Simulation summary

## A15 PtNb$_3$ (Pm-3n)
optB86b-vdW results
density of states within about 0.4 eV of the Fermi level: 1.121 states/eV per atom

## A15 IrNb$_3$, Lu on the Nb site, 4.17% Lu
PBEsol results
density of states within about 0.4 eV of the Fermi level: 0.737 states/eV per atom

## NiInGe (F-43m), neutral Ni antisite on the Ge site, 24-atom cell
r2SCAN results
density of states within about 0.4 eV of the Fermi level: 0.480 states/eV per atom

## ordered Hf$_{0.5}$Ti$_{0.5}$Se$_{1.5}$Te$_{0.5}$ (P2$_1$/m), neutral interstitial Cu atom, 24-atom cell
LDA results
density of states within about 0.4 eV of the Fermi level: 0.472 states/eV per atom

## VMo8 (I4/mmm), neutral Mo vacancy (next to 6 Mo and 2 V), 27-atom cell
r2SCAN results
density of states within about 0.4 eV of the Fermi level: 0.703 states/eV per atom

## WCr4Ga (F-43m)
r2SCAN-L results
density of states within about 0.4 eV of the Fermi level: 0.691 states/eV per atom

## Ta3Mn (P4/mmm), Zr substituting for Ta (13-fold site), 1 in 24
r2SCAN results
density of states within about 0.4 eV of the Fermi level: 0.691 states/eV per atom

## Pd$_2$Ge (I4/mmm)
r2SCAN results
density of states within about 0.4 eV of the Fermi level: 0.353 states/eV per atom

## ordered HfSSe$_{0.25}$Te$_{0.75}$ (P3m1), P on the S site (site 2 of 4), 1 in 12
mBEEF results
density of states within about 0.4 eV of the Fermi level: 0.231 states/eV per atom

## La$_3$Mg$_4$ (I4/mmm)
MGGAC results
density of states within about 0.4 eV of the Fermi level: 0.940 states/eV per atom

## Al$_4$CuTi (I4/mmm)
HSE06 results
density of states within about 0.4 eV of the Fermi level: 0.582 states/eV per atom

## Ta$_3$Ba$_2$NaO$_9$ (P-3m1), neutral Ba interstitial, 30-atom cell
r2SCAN results
density of states within about 0.4 eV of the Fermi level: 0.213 states/eV per atom

## Nb3Ru5B2 (P4/mbm), neutral B vacancy, 40-atom cell
r2SCAN results
density of states within about 0.4 eV of the Fermi level: 0.322 states/eV per atom

## HfScN$_2$ (P6$_3$/mmc), O on the N site, 1 in 16
TM results
density of states within about 0.4 eV of the Fermi level: 0.289 states/eV per atom

## La6Ge3I5 (P-1), Te substituting for I (site 2 of 3), 1 in 10
r2SCAN results
density of states within about 0.4 eV of the Fermi level: 0.196 states/eV per atom

## ordered Hf$_{0.8}$Zr$_{0.2}$Se$_{1.2}$Te$_{0.8}$ (P3m1), neutral interstitial O atom, 45-atom cell
SCAN+rVV10 results
density of states within about 0.4 eV of the Fermi level: 0.178 states/eV per atom